Calculated properties

formula & system & functional & remark & result \\
\hline
polar orthorhombic (Pca21) HfO2 with Y on 12.5% of the cation sites and compensating vacancies on 3.12% of the O sites & (111) film at -2% biaxial strain, one quasi-random Hf28Y4O62 cell, single domain, axis 1 the long one and 3 along the polarization as counted from fluorite & r2SCAN meta-GGA & not checked against measurements & elastic modulus C11 383 GPa; elastic modulus C22 406 GPa; elastic modulus C33 410 GPa; elastic modulus C23 145 GPa; elastic modulus C13 135 GPa; elastic modulus C12 161 GPa \\
wet-etch step in which H3PO4 in water breaks the W-O bond of the WO3 cluster model WO2(OH)-OWO2OH & 3 further explicit waters, etchant at 1 mol/L, a path on which the metal first binds the new group & PBE0-D3(BJ)/SMD//B3LYP-D4 & this method missed its lab check; includes the metal's uptake of water; the metal may hold too few waters; forms with a further bridge, which can be much lower, were left out & G_rel of the intermediate after coordination of a new non-water ligand to the metal and before bond cleavage (25 °C, reference: separated reactants) -32.7 kJ/mol; ΔG(isolated reactants → transition state 2) for cleavage of the W–O bond at 25 °C 13.2 kJ/mol; ΔG(separated reactants → product complex) at 25 °C -22.4 kJ/mol \\
amorphous multicomponent oxide with In, Ga and Zn cations in a mole ratio of 3:2:1 & O atom (neighbours In at 2.01 Å (which has 5 O), In at 2.11 Å (5 O), In at 2.19 Å (5 O); 2.63 Å from the defect) at an O vacancy (charge +2; the missing O was bonded to 3 In and 1 Ga; nearest metals In at 2.3 Å, In at 2.4 Å, Ga at 2.4 Å, In at 2.5 Å and Ga at 3.7 Å) & r2SCAN meta-GGA & such values missed their lab check; a learned potential made the glass & ¹⁷O quadrupole coupling C_Q (eQV_zz/h) -4.00 MHz; quadrupolar asymmetry parameter ηQ 0.84 \\
(OH + H)/Si(100)-(2×1) at one pair per dimer with all OH along the same edge of the row & reaction O-H* + O-GaMe2* → (O)2GaMe* + CH4 (later ligand exchange; following O-H* + GaMe3 → O-GaMe2* + CH4; the grafted Ga is bonded to one O and one OH of the surface), 1.18 nm² cell & HSE06-D3(BJ)//r2SCAN+rVV10 & its k-points omit Γ, so the gap may be too wide & post-reaction slab LUMO (vs. vacuum, any volatile product removed) -2.93 eV \\